Task: estimate the r2SCAN+rVV10 result for one Ne atom in Al₂SiO₅ in non-crystalline form (at one cell's lowest site, centred 2.49 Å from the nearest atom of the undisturbed glass, closest contact Ne to O 2.69 Å, at rest) (remark: a learned potential made the glass; bonds of the glass change; counted from a lower form of the glass).
Answer: largest harmonic wavenumber of the guest species with the host immobilized 190 cm⁻¹, guest harm. vib. freq. (2nd highest, glass fixed) 130 cm⁻¹ and 3rd highest harmonic normal-mode frequency of the gas species with the glass network fixed 90 cm⁻¹

Task: estimate the r2SCAN+rVV10 result for one HF molecule in amorphous As2Se3 (at one cell's bottleneck, centred 1.81 Å from the nearest atom of the undisturbed glass, closest contact H to Se 2.14 Å, at the transition state) (remark: a learned potential made the glass; a lower path may be missing).
Answer: largest harmonic wavenumber of the guest species with the host immobilized 3330 cm⁻¹, guest harm. vib. freq. (2nd highest, glass fixed) 600 cm⁻¹, 3rd highest harmonic normal-mode frequency of the gas species with the glass network fixed 500 cm⁻¹, 4th highest harmonic frequency from the guest-only partial Hessian 250 cm⁻¹ and 5th highest harmonic frequency from the guest-only partial Hessian 90 cm⁻¹

Q: What does r2SCAN+rVV10 give for one triplet O2 molecule in Sc₂O₃ in non-crystalline form (at one cell's bottleneck, centred 1.96 Å from the nearest atom of the undisturbed glass, closest contact O to O 2.02 Å, at the transition state) (remark: a learned potential made the glass; bonds of the glass change; the search can miss sites where the gas takes an electron or reacts; for the intact gas, which may also react with the glass; the gas is partly an ion, which semilocal DFT favours; some of the gas's spin passes to the glass; a lower path may be missing)?
A: The largest harmonic wavenumber of the guest species with the host immobilized is 950 cm⁻¹, the guest harm. vib. freq. (2nd highest, glass fixed) is 530 cm⁻¹, the 3rd highest harmonic normal-mode frequency of the gas species with the glass network fixed is 430 cm⁻¹, the 4th highest harmonic frequency from the guest-only partial Hessian is 350 cm⁻¹ and the 5th highest harmonic frequency from the guest-only partial Hessian is 330 cm⁻¹.

Q: What does r2SCAN+rVV10 give for one Kr atom in amorphous La2Si2O7 (at one cell's lowest site, centred 1.35 Å from the nearest atom of the undisturbed glass, closest contact Kr to O 3.02 Å, at rest) (remark: a learned potential made the glass; bonds of the glass change; counted from a lower form of the glass)?
A: The largest harmonic wavenumber of the guest species with the host immobilized is 120 cm⁻¹, the guest harm. vib. freq. (2nd highest, glass fixed) is 100 cm⁻¹ and the 3rd highest harmonic normal-mode frequency of the gas species with the glass network fixed is 60 cm⁻¹.

Q: What does r2SCAN+rVV10 give for one triplet O2 molecule in Hf₂Si₂O₅N₂ in non-crystalline form (at one cell's bottleneck, in a ring of 6 Si, 4 N and 2 O atoms, centred 2.14 Å from the nearest atom of the undisturbed glass, closest contact O to O 2.30 Å, at the transition state) (remark: a learned potential made the glass; the search can miss sites where the gas takes an electron or reacts; for the intact gas, which may also react with the glass)?
A: The largest harmonic wavenumber of the guest species with the host immobilized is 1560 cm⁻¹, the guest harm. vib. freq. (2nd highest, glass fixed) is 330 cm⁻¹, the 3rd highest harmonic normal-mode frequency of the gas species with the glass network fixed is 320 cm⁻¹, the 4th highest harmonic frequency from the guest-only partial Hessian is 290 cm⁻¹ and the 5th highest harmonic frequency from the guest-only partial Hessian is 160 cm⁻¹.